Simulation summary

Task: estimate the r2SCAN result for monoclinic ScAlO3 (P21/m, no. 11).
Answer: quadrupole coupling size (Al) 3.57 MHz and highest NQR line (Al) 1.05 MHz

Q: What does r2SCAN with spin–orbit coupling give for monoclinic Ca2Ge3O8 (C2/m, no. 12)?
A: The valence spin splitting is 0.00 meV, the valence spin splitting coefficient α is 0.00 eV Å, the conduction spin splitting is 0.00 meV and the conduction spin splitting coefficient α is 0.00 eV Å.

Q: What does r2SCAN give for tetragonal Y2MgPd2 (P4/mbm, no. 127) (remark: metallic, and in good metals electrons carry most of the heat)?
A: The bulk over shear modulus is 3.02, the longitudinal sound speed is 4.34 km/s, the transverse sound speed is 2.08 km/s, the mean sound speed is 2.34 km/s, the Debye temperature is 247 K and the minimum lattice thermal conductivity is 0.60 W/(m K).

Q: What does HSE06 give for triclinic SrV13O18 (P1, no. 1)?
A: The computed least direct gap is 1.57 eV.

Q: What does r2SCAN give for rhombohedral Fr3(B12H12)Br (R-3m, no. 166)?
A: The volume is 14.1 Å³ per atom.

Task: estimate the r2SCAN result for Mg4ZrTa3N8 (R-3m).
Answer: unscreened plasma energy of free electrons 4.71 eV, least unscreened plasma energy over polarisations 2.77 eV, lowest plasmon 2.02 eV, width of clear window above plasmon 0.84 eV, sunlight absorbed by an opaque piece 51 % and daylight through a 10 nm film 94 %

Task: estimate the r2SCAN result for tetragonal Tl4UO2(PO4)2 (P42/nmc, no. 137).
Answer: computed least direct gap 1.94 eV and computed band gap with spin-orbit coupling 1.82 eV

Task: estimate the r2SCAN result for rhombohedral CeNdN2 (R-3m, no. 166).
Answer: mean Bader basin volume (Ce) 17.8 Å³, mean Bader basin volume (Nd) 18.0 Å³ and mean Bader basin volume (N) 15.4 Å³

Task: estimate the r2SCAN shifted to the HSE06 gap result for monoclinic Na2Pd(SeO3)2 (C2/m, no. 12).
Answer: onset of direct absorption at 1 per μm 3.58 eV, computed onset above band gap 0.10 eV, onset of direct absorption at 10 per μm 3.81 eV, direct absorption at 589 nm 0.00 per μm and efficiency of an ideal solar cell 0.5 μm thick by direct absorption 0.9 %

Task: estimate the r2SCAN result for cubic Mn2NbSi (Fm-3m, no. 225).
Answer: states at the Fermi level per eV per atom of its element (Mn 3d) 0.37, states at the Fermi level per eV per atom of its element (Nb 4d) 0.33 and states at the Fermi level per eV per atom of its element (Si 3p) 0.10

Q: What does r2SCAN+U give for trigonal Na2U(PO4)2 (P-3, no. 147)?
A: The other spins edge below the valence band top is 1.62 eV and the other spins edge above the conduction band bottom is 0.80 eV.

Q: What does r2SCAN+rVV10 give for triclinic C16H22Cl2N2O6PdS2 (P-1, no. 2)?
A: The mean Bader basin volume (Cl) is 32.9 Å³.

Task: estimate the r2SCAN+U+rVV10 result for orthorhombic PbCoBr4 (Cmcm, no. 63).
Answer: mean Bader charge (Pb) 1.23 e, mean Bader charge (Co) 1.11 e and mean Bader charge (Br) -0.58 e

Task: estimate the r2SCAN+rVV10 result for tetragonal Sr4YS5 (I4/m, no. 87).
Answer: mean Bader basin volume (Sr) 18.5 Å³, mean Bader basin volume (Y) 16.1 Å³ and mean Bader basin volume (S) 33.1 Å³

Q: What does r2SCAN shifted to the HSE06 gap give for rhombohedral PbMg(CO3)2 (R-3, no. 148)?
A: The refractive index at 589 nm (across c) is 1.91 and the refractive index at 589 nm (along c) is 1.72.

Q: What does r2SCAN give for tetragonal Zr2Cu (I4/mcm, no. 140)?
A: The reflectance (450 nm) is 53 %, the reflectance (550 nm) is 59 %, the reflectance (633 nm) is 65 % and the reflectance (650 nm) is 66 %.